First-principles data

[PBE] cesium tetrachlorocadmate (Fd-3m): calculated least direct gap = 3.79 eV
[HSE06] As3RbSi3 (Pmn2_1): calculated least direct gap = 1.45 eV
[r2SCAN+U] cerium orthophosphate (I-42m): calculated least direct gap = 1.88 eV
[r2SCAN] cadmium cobalt vanadium oxide CdCoVO4 (Imma): calculated least direct gap = 0.80 eV
[r2SCAN] potassium magnesium vanadate (P6_3): calculated least direct gap = 4.29 eV
[r2SCAN] magnesium beryllium oxide MgBeO2 (P3_121): calculated least direct gap = 5.76 eV
[PBE] NiZrO3 (P21/c), no spin: calculated least direct gap = 0.41 eV
[r2SCAN+rVV10] EuCN2 (Pnma): calculated least direct gap = 0.58 eV